DFT results

the Wulff shape of polar orthorhombic (Pca21) HfO2 (polar axis c, with water at a chemical potential of -1.5 eV from a free molecule's energy at 0 K, built from the faces (001), (010), (011), (100), (101), (110), (111)) was studied in r2SCAN+rVV10 (remark: not checked against measurements), where its area share of the (111) faces equals 42 %, its area share of the (100) faces equals 11 %, its area share of the (010) faces equals 7 %, its area share of the (001) faces equals 9 %, its area share of the (110) faces equals 17 % and its area share of the (011) faces equals 6 %.